DFT results

Ti₈C₅ [R-3m] by HSE06 → average DOS within approximately ±0.4 eV of the Fermi level 0.339 states/eV per atom
LaTiO₃ [R-3c], neutral helium interstitial, simulation box of 30 atoms by HSE12s → average DOS within approximately ±0.4 eV of the Fermi level 0.337 states/eV per atom
Pd5AuCu2 [I4/mmm] by r2SCAN → average DOS within approximately ±0.4 eV of the Fermi level 0.830 states/eV per atom
A15 Ti3Ir [Pm-3n] by HSE12 → average DOS within approximately ±0.4 eV of the Fermi level 0.734 states/eV per atom
W₂NiB₂ [Immm], sulfur substitutional on boron, site fraction 1/14 by HSE06 → average DOS within approximately ±0.4 eV of the Fermi level 0.249 states/eV per atom
Y₃GaO [Pm-3m] by optB88-vdW → average DOS within approximately ±0.4 eV of the Fermi level 0.590 states/eV per atom
Mn2CoNi [I-4m2] by PBEsol (remark: doubtful) → average DOS within approximately ±0.4 eV of the Fermi level 1.061 states/eV per atom, spin polarization near E_F -14.31 %, maximum site-projected spin moment 2.381 μ_B
Nb₂BGe [P6₃/mmc], neutral germanium monovacancy, simulation box of 32 atoms by r2SCAN (remark: doubtful) → average DOS within approximately ±0.4 eV of the Fermi level 0.506 states/eV per atom
alpha-TiAu, magnesium substitutional on titanium, site fraction 1/16 by r²SCAN+SOC → average DOS within approximately ±0.4 eV of the Fermi level 0.632 states/eV per atom
Sc₂CoSi₂ [C2/m], bismuth substitutional on silicon (next to 1 Co, 7 Sc and 1 Si), 25% Bi doping by HSEsol → average DOS within approximately ±0.4 eV of the Fermi level 0.399 states/eV per atom
Ag₂CuInS₄ [I-4] by r2SCAN → average DOS within approximately ±0.4 eV of the Fermi level 0.632 states/eV per atom
Ta3Mo2 [I4/mmm] by BLYP → average DOS within approximately ±0.4 eV of the Fermi level 0.903 states/eV per atom
WMoPt2 [P4/mmm], Ag substituting for Pt, 1 in 16 by r2SCAN → average DOS within approximately ±0.4 eV of the Fermi level 0.715 states/eV per atom
Mg3HfNi4 [P4/mmm] by PBEsol → average DOS within approximately ±0.4 eV of the Fermi level 0.598 states/eV per atom
Zr₄InN₃ [P6₃/mmc], neutral nitrogen monovacancy (site 1 of 2), simulation box of 48 atoms by HSE06 → average DOS within approximately ±0.4 eV of the Fermi level 0.275 states/eV per atom
BaCu₂InS₄ [I-42m] by PBEsol (remark: doubtful: the average over energy may be far from the value at the Fermi level itself, and can even change the other way) → average DOS within approximately ±0.4 eV of the Fermi level 0.325 states/eV per atom